{"formula": "surface obtained from bare a-Al2O3 by exchanging 5.4 O per nm² for 2 Cl apiece", "case": "reaction O(surface) + Cl2(g) → 2 Cl(surface) + 1/2 O2(g), in-plane supercell area: 1.11 nm2", "xc": "HSE06//r2SCAN+rVV10", "remark": "not checked against measurements; a rebuilt layer, which a real surface needn't reach; one patch of a glass that a learned potential made", "mean differential reaction energy over the range from zero to this coverage [eV]": -0.01}
{"formula": "initially bare Mo(211), after adsorbing 6.2 S per nm²", "case": "reaction 1/2 S2(g) → S(surface), 0.97 nm² cell", "xc": "RPBE//r2SCAN+rVV10", "remark": "r2SCAN+rVV10 missed its lab check; r2SCAN+rVV10's magnetism here may be an artefact", "mean differential reaction energy over the range from zero to this coverage [eV]": -2.97, "mean energy change of the reaction on going from 4.1 nm⁻² to this coverage [eV]": -2.71}
{"formula": "4H-SiC(11-20) with 18.6 Cl per nm² adsorbed onto the initially bare surface", "case": "reaction Cl(g) → Cl(surface), in-plane supercell area: 1.07 nm2", "xc": "r2SCAN+rVV10", "remark": "this method missed its lab check on metals; a rebuilt layer, which a real surface needn't reach", "mean differential reaction energy over the range from zero to this coverage [eV]": -2.89}
{"formula": "initially bare Si0.5Ge0.5(100), with buckled dimers (p(2×2)), after adsorbing 3.3 H per nm²", "case": "reaction H(g) → H(surface), 1.23 nm² cell", "xc": "r2SCAN+rVV10", "remark": "this method missed its lab check on metals; one random arrangement of the alloy", "mean differential reaction energy over the range from zero to this coverage [eV]": -3.16}
{"formula": "rutile SnO2(110) with 6.2 H/nm² adsorbed on the clean surface", "case": "reaction H(g) → H(surface), in-plane supercell area: 1.29 nm2", "xc": "rev-vdW-DF2//r2SCAN+rVV10", "remark": "not checked against measurements; a rebuilt layer, which a real surface needn't reach; electrons probably enter the slab's conduction band, so it's sensitive to the cell and method; sensitive to the slab's thickness", "mean differential reaction energy over the range from zero to this coverage [eV]": -3.24}
{"formula": "initially bare tetragonal SrTiO3(001), TiO2-ended, after replacing 2.5 O per nm² by S", "case": "reaction O(surface) + 1/2 S2(g) → S(surface) + 1/2 O2(g), in-plane supercell area: 1.21 nm2", "xc": "HSE06//r2SCAN+rVV10", "remark": "not checked against measurements; a rebuilt layer, which a real surface needn't reach", "mean differential reaction energy over the range from zero to this coverage [eV]": 0.97}
{"formula": "initially bare bixbyite Y2O3(111) surface after replacement of 4.6 O/nm² with Br (2 Br per O replaced)", "case": "reaction O(surface) + 2 HBr(g) → 2 Br(surface) + H2O(g), in-plane supercell area: 1.94 nm2", "xc": "(RPA+rSE)@PBEsol//r2SCAN+rVV10", "remark": "not checked against measurements; a rebuilt layer, which a real surface needn't reach; rSE may overbind here", "mean differential reaction energy over the range from zero to this coverage [eV]": -2.43}
{"formula": "Ge(111)–Cl (one Cl per surface Ge) after uptake of 7.2 O per nm²", "case": "reaction 1/2 O2(g) → O(surface), in-plane supercell area: 1.25 nm2", "xc": "RPBE//r2SCAN+rVV10", "remark": "r2SCAN+rVV10 missed its lab check on metals; a rebuilt layer, which a real surface needn't reach", "mean differential reaction energy over the range from zero to this coverage [eV]": -1.69, "mean energy change of the reaction on going from 2.4 nm⁻² to this coverage [eV]": -1.87}
{"formula": "clean GaN(10-10) surface after uptake of 6.1 Cl atoms/nm²", "case": "reaction 1/2 Cl2(g) → Cl(surface), in-plane supercell area: 0.99 nm2", "xc": "RPA@PBEsol//r2SCAN+rVV10", "remark": "not checked against measurements; a rebuilt layer, which a real surface needn't reach", "mean differential reaction energy over the range from zero to this coverage [eV]": -1.41}
{"formula": "rearranged form of bare C54-TiSi2(001), after adsorbing 0.6 O per nm²", "case": "reaction H2O(g) → O(surface) + H2(g), 1.57 nm² cell", "xc": "rev-vdW-DF2//r2SCAN+rVV10", "remark": "not checked against measurements; a rebuilt layer, which a real surface needn't reach", "mean differential reaction energy over the range from zero to this coverage [eV]": -1.96}
{"formula": "initially bare ZrN(100), after adsorbing 2.4 I per nm²", "case": "reaction HI(g) → I(surface) + 1/2 H2(g), 0.84 nm² cell", "xc": "r2SCAN+rVV10", "remark": "not checked against measurements", "mean differential reaction energy over the range from zero to this coverage [eV]": -2.65}
{"formula": "Si(100)-(2×1) passivated with one Br per dimer atom, in which 5.1 Br/nm² have been swapped for F", "case": "reaction Br(surface) + 1/2 F2(g) → F(surface) + 1/2 Br2(g), in-plane supercell area: 1.18 nm2", "xc": "r2SCAN+rVV10", "remark": "this method missed its lab check on metals", "mean differential reaction energy over the range from zero to this coverage [eV]": -2.42}
{"formula": "β-Si3N4(0001) with 6.0 OH and 6.0 NH per nm², after replacing 2.0 OH per nm² by Br", "case": "reaction OH(surface) + 1/2 Br2(g) → Br(surface) + 1/2 O2(g) + 1/2 H2(g), 1.50 nm² cell", "xc": "rev-vdW-DF2//r2SCAN+rVV10", "remark": "not checked against measurements; the starting surface has a lower form", "mean differential reaction energy over the range from zero to this coverage [eV]": 2.29}
{"formula": "initially bare W(110), after adsorbing 10.6 N per nm²", "case": "reaction N(g) → N(surface), 0.85 nm² cell", "xc": "r2SCAN+rVV10", "remark": "this method missed its lab check; a rebuilt layer, which a real surface needn't reach", "mean differential reaction energy over the range from zero to this coverage [eV]": -6.52}
{"formula": "restructured pre-fluorinated w-ZnO(10-10) carrying F, after O-to-F exchange of 0.7 O nm⁻² at 2 F per O removed", "case": "reaction O(surface) + 2 HF(g) → 2 F(surface) + H2O(g), in-plane supercell area: 1.34 nm2", "xc": "HSE06//r2SCAN+rVV10", "remark": "not checked against measurements", "mean differential reaction energy over the range from zero to this coverage [eV]": -0.66}
{"formula": "Al(100) slab, initially bare, with I surface coverage of 12.6 atoms per square nanometre", "case": "reaction 1/2 I2(g) → I(surface), in-plane supercell area: 1.27 nm2", "xc": "rev-vdW-DF2//r2SCAN+rVV10", "remark": "r2SCAN+rVV10 missed its lab check; a lower structure may exist; a rebuilt layer, which a real surface needn't reach", "mean differential reaction energy over the range from zero to this coverage [eV]": -1.20, "mean energy change of the reaction on going from 9.4 nm⁻² to this coverage [eV]": -0.74}
{"formula": "Co(0001) slab, initially bare, with H surface coverage of 9.5 atoms per square nanometre", "case": "reaction H(g) → H(surface), in-plane supercell area: 0.63 nm2", "xc": "r2SCAN+rVV10", "remark": "this method missed its lab check", "mean differential reaction energy over the range from zero to this coverage [eV]": -2.95}
{"formula": "Nb(110) slab, initially bare, with N surface coverage of 6.5 atoms per square nanometre", "case": "reaction NH3(g) → N(surface) + 3/2 H2(g), in-plane supercell area: 0.92 nm2", "xc": "rev-vdW-DF2//r2SCAN+rVV10", "remark": "r2SCAN+rVV10 missed its lab check; a rebuilt layer, which a real surface needn't reach", "mean differential reaction energy over the range from zero to this coverage [eV]": -1.84}
{"formula": "initially clean monoclinic WO3(001) with 0.9 O per nm² each replaced by 2 Br", "case": "reaction O(surface) + 2 HBr(g) → 2 Br(surface) + H2O(g), in-plane supercell area: 1.08 nm2", "xc": "RPBE//r2SCAN+rVV10", "remark": "not checked against measurements", "mean differential reaction energy over the range from zero to this coverage [eV]": 0.53}
{"formula": "initially clean NiSi(010) (Pnma setting, b the shortest axis) after adsorption of 14.2 S/nm²", "case": "reaction S(g) → S(surface), in-plane supercell area: 1.13 nm2", "xc": "r2SCAN+rVV10", "remark": "not checked against measurements; a rebuilt layer, which a real surface needn't reach; the starting surface has a lower form", "mean differential reaction energy over the range from zero to this coverage [eV]": -4.37}
{"formula": "Ir(100) slab, initially bare, with Cl surface coverage of 0.9 atoms per square nanometre", "case": "reaction HCl(g) → Cl(surface) + 1/2 H2(g), in-plane supercell area: 1.18 nm2", "xc": "r2SCAN+rVV10", "remark": "this method missed its lab check", "mean differential reaction energy over the range from zero to this coverage [eV]": -1.39}
{"formula": "clean HfN(100) surface after uptake of 29.4 F atoms/nm²", "case": "reaction F(g) → F(surface), in-plane supercell area: 0.81 nm2", "xc": "rev-vdW-DF2//r2SCAN+rVV10", "remark": "not checked against measurements; a rebuilt layer, which a real surface needn't reach; the slab may be too thin", "mean differential reaction energy over the range from zero to this coverage [eV]": -5.31}
{"formula": "Ru(10-10) slab, initially bare, with Br surface coverage of 8.7 atoms per square nanometre", "case": "reaction Br(g) → Br(surface), in-plane supercell area: 0.92 nm2", "xc": "r2SCAN+rVV10", "remark": "this method missed its lab check; r2SCAN+rVV10's magnetism here may be an artefact", "mean differential reaction energy over the range from zero to this coverage [eV]": -3.56}
{"formula": "Ag(111) slab, initially bare, with O surface coverage of 10.4 atoms per square nanometre", "case": "reaction 1/2 O2(g) → O(surface), in-plane supercell area: 0.86 nm2", "xc": "rev-vdW-DF2//r2SCAN+rVV10", "remark": "r2SCAN+rVV10 missed its lab check; a rebuilt layer, which a real surface needn't reach", "mean differential reaction energy over the range from zero to this coverage [eV]": -0.44, "mean energy change of the reaction on going from 7.0 nm⁻² to this coverage [eV]": -0.33}